- c-silicon, (S_Si–Clᵢ) defect complex, overall spin moment 0 μB when the defect charge is +1, 1 μB when it is 0: HISS (remark: it has rearranged away from the named sites) mass-weighted displacement ΔQ between charge states +1 and 0 6.87 amu^½ Å, maximum ionic displacement between the +1 and 0 charge states 0.76 Å
- c-indium(III) oxide, (V_O–Hᵢ) defect complex, net magnetization 1 μB (q = +2), 0 μB (q = +1), metastable geometry for q = +2: HISS (remark: one charge is never the lowest (negative U); the pair isn't bound at some charges) mass-weighted displacement ΔQ between charge states +2 and +1 4.56 amu^½ Å, maximum ionic displacement between the +2 and +1 charge states 1.71 Å
- 4H-silicon carbide, (Ti_Si–V_C) defect complex, at the h site of C and the k site of Si, spin moment 0 μB in charge state 0 and 1 μB in charge state -1: HISS (remark: the spin is unsure) mass-weighted displacement ΔQ between charge states 0 and -1 1.32 amu^½ Å, maximum ionic displacement between the 0 and -1 charge states 0.11 Å
- O vacancy near the interface of SiO₂ on Si₀.₇₅Ge₀.₂₅(001) strained to Si, d = 2.7 Å from interface 1 into a-SiO₂, local coordination 2 × Si: HSE06 (remark: one site in one model; one charge is only metastable; not converged with the cell's size; this method missed its lab check) mass-weighted displacement ΔQ between charge states +2 and +1 4.1 amu^½ Å
- α-quartz silica, Cr_Si, overall spin moment 1 μB when the defect charge is +1, 2 μB when it is 0: HISS mass-weighted displacement ΔQ between charge states +1 and 0 1.53 amu^½ Å, maximum ionic displacement between the +1 and 0 charge states 0.11 Å
- monoclinic hafnia (#14), Ta_Hf, overall spin moment 1 μB when the defect charge is 0, 2 μB when it is -1: DD-r2SCAN mass-weighted displacement ΔQ between charge states 0 and -1 1.52 amu^½ Å, maximum ionic displacement between the 0 and -1 charge states 0.11 Å
- oxygen vacancy near the Si₄O₅N₂/Si(001) interface, d = 2.7 Å from interface 2 into a-Si₄O₅N₂, local coordination 2 × Si: HSE06 (remark: one site in one model; one charge is only metastable; a lower state of another sort isn't counted; this method missed its lab check) mass-weighted displacement ΔQ between charge states +2 and +1 3.1 amu^½ Å
- (Si2Ga)≡N• dangling bond near the Si₃N₄/polar Al₀.₂₅Ga₀.₇₅N interfaces, 1.1 Å into the amorphous Si3N4 from interface 1, the metal face, (0001), of Al0.25Ga0.75N against Si3N4: HSE06 (remark: one site in one model; this method missed its lab check; includes rebonding) mass-weighted displacement ΔQ between charge states +1 and 0 3.7 amu^½ Å